{"compound": "substrate-free ZrO2 film with a thickness of 6 cation layers, cut parallel to the (001) plane of the polar Pca21 crystal", "system": "polar c axis, -1.5% in-plane biaxial strain, unpassivated, face labels refer to the polarization before relaxation", "method": "one-shot HSE06 on r2SCAN+rVV10 orbitals and geometries", "remark": "not checked against measurements", "E_bulk(parent crystal, same strain) − E_bulk(monoclinic P21/c, unstrained) [meV per cation]": 80.7}
{"compound": "substrate-free HfO2 film with a thickness of 8 cation layers, cut parallel to the (101) plane of the polar Pca21 crystal", "system": "clean slab at +1.5% equibiaxial strain, polar axis along [001]", "method": "PBEsol on r2SCAN+rVV10 geometries", "remark": "not checked against measurements", "E_bulk(parent crystal, same strain) − E_bulk(monoclinic P21/c, unstrained) [meV per cation]": 76.7}
{"compound": "unsupported (100) nanosheet comprising 8 cationic layers of t-Hf0.5Zr0.5O2 (P42/nmc)", "system": "(hkl) in the 3.6 × 3.6 × 5.2 Å cell setting, Hf/Zr ordered in alternate planes, in-plane ε_xx = ε_yy = -1.5%, no adsorbates", "method": "r2SCAN+rVV10", "remark": "not checked against measurements", "E_bulk(parent crystal, same strain) − E_bulk(monoclinic P21/c, unstrained) [meV per cation]": 109.5}